First-principles data

Ca3Au5 (space group P-62m) / GGA-PBE / volume 23.4 Å³/atom